First-principles data

compound & space group & system & theory & remark & result \\
\hline
Cu2InGaTe4 & I-42m & (101) surface, ending in half a plane of In over Te & r2SCAN+rVV10 & - & work function 5.04 eV \\
tetragonal neodymium oxyhydride(111) surface & P4/nmm & top layer H$_2$O$_2$, then 4 Nd, from the bulk band edges & DFT-HSE06 & 4f levels left out & ionization energy 4.57 eV \\
CsCl-type CoTi(111) surface & - & top layer Co, then Ti & DFT-r2SCAN & - & work function 4.34 eV \\
AgCoO$_2$ & P6$_3$/mmc & Dy substituting for Ag, site 2c at 1/3 2/3 0.25 & r2SCAN with HSE06 band edges & - & unpaired electrons outside 4f shells (charge +1) 1 \\
cubic AlGa$_3$Sb$_4$(110) surface & P$\bar{4}$3m & top layer GaAlSb$_2$, then Ga$_2$Sb$_2$, from the bulk band edges & r2SCAN+rVV10 & - & electron affinity 4.04 eV \\
monoclinic Zn$_2$Ge$_2$As$_3$P & C2 & Sb$_{\mathrm{Ge}}$ & DD-RSH-CAM & - & transition level above valence band (+1/0) 1.34 eV; transition level below conduction band (+1/0) 0.13 eV \\
trigonal CaSiTeO$_6$(11$\bar{2}$2) surface & P312 & top layer O, then O & DFT-r2SCAN & - & outer atoms move out from slab middle (O) -0.16 Å \\
orthorhombic InAsSe$_3$ & Cmc2$_1$ & As$_{\mathrm{i}}$, growth conditions most conducive to defect formation & r2SCAN+rVV10 with HSE06 band edges & further charges may be stable & formation energy with Fermi level in mid gap 1.29 eV \\
sillimanite (Al$_2$SiO$_5$) & - & V$_{\mathrm{Al}}$, site 4a: 0 0 0 & DFT-HSE06 & - & transition level above valence band (-2/-3) 3.03 eV; transition level below conduction band (-2/-3) 4.04 eV \\
SrCa2BiN & P4/mmm & Sr vacancy, in the growth that favours it most & r2SCAN+rVV10 with HSE06 band edges & further charges may be stable & formation energy with Fermi level at valence band top (charge 0) 2.98 eV; formation energy with Fermi level at valence band top (charge -1) 2.99 eV; formation energy with Fermi level at valence band top (charge -2) 3.01 eV \\
orthorhombic ZrP$_2$S$_7$(101) surface & Fddd & top layer S, then S & r2SCAN+rVV10 & - & filled surface states above valence top 0.26 eV; tensile surface stress averaged over directions 0.0 N/m \\
rhombohedral ZrSrP$_2$(0001) surface & R$\bar{3}$m & top layer half a layer of Sr, then P & DFT-r2SCAN & - & surface energy 1.36 J/m2 \\
chalcopyrite ZnSnP2 & I-42d & P on Zn's site & DFT-HSE06 & - & transition level above valence band (+3/+2) 0.34 eV; transition level below conduction band (+3/+2) 1.33 eV; transition level above valence band (+2/+1) 0.59 eV; transition level below conduction band (+2/+1) 1.08 eV; transition level above valence band (+1/0) 1.08 eV; transition level below conduction band (+1/0) 0.60 eV \\
orthorhombic Pt$_5$Ni & Cmmm & - & DFT-r2SCAN & - & theoretical band gap with spin-orbit coupling 0.00 eV \\
MgO & Fm-3m & Sc on Mg's site next to Sc on Mg's site & DFT-HSE06 & - & net spin moment (charge +2) 0 μB; net spin moment (charge +1) 1 μB; net spin moment (charge 0) 2 μB \\
La3CuSiS7 & P63 & Al on Si's site, in the growth that favours it most & r2SCAN with HSE06 band edges & further charges may be stable & formation energy with Fermi level at valence band top (charge +1) 0.69 eV; formation energy with Fermi level at valence band top (charge 0) 0.34 eV; formation energy with Fermi level at valence band top (charge -1) 0.79 eV \\
orthorhombic IrFe$_5$(010) surface & Cmmm & top layer 2 Fe, then FeIr & DFT-r2SCAN & - & surface energy 2.57 J/m2 \\
tetragonal Zn$_2$GeSiN$_4$ & I$\bar{4}$ & C$_{\mathrm{N}}$ & DD-RSH-CAM & - & transition level above valence band (+3/+2) 0.31 eV; transition level below conduction band (+3/+2) 4.27 eV; transition level above valence band (0/-1) 2.20 eV; transition level below conduction band (0/-1) 2.38 eV \\
LiMgAsO4 & Pnma & (101) surface, ending in half a plane of Li over 2 O, from the bulk band edges & DFT-r2SCAN & - & electron affinity 1.97 eV \\
tetragonal VHfO$_4$(310) surface & I4$_1$md & top layer O, then O and HfV, from the bulk band edges & r2SCAN+U & - & electron affinity 5.06 eV \\
cubic Sr$_8$N$_4$S(311) surface & F$\bar{4}$3m & top layer half a layer of Sr, then N, 2 Sr, Sr and Sr, from the bulk band edges & DFT-HSE06 & - & electron affinity 1.37 eV \\
orthorhombic WSr$_3$N$_4$ & Pmn2$_1$ & substitutional vanadium on the tungsten site, growth conditions most conducive to defect formation & r2SCAN with HSE06 band edges & - & formation energy with Fermi level at valence band top (charge +1) 1.57 eV; formation energy with Fermi level at valence band top (charge 0) 1.84 eV; formation energy with Fermi level at valence band top (charge -1) 3.05 eV \\
orthorhombic Tm$_2$SrS$_4$(001) surface & Pnma & top layer S, then S and Sr, from the bulk band edges & DFT-r2SCAN & 4f levels left out & ionization energy 6.01 eV \\
orthorhombic Al$_3$Ir$_2$NiHf$_2$Sc(010) surface & Amm2 & top layer ScNiAl, then Al & DFT-r2SCAN & - & work function 4.02 eV \\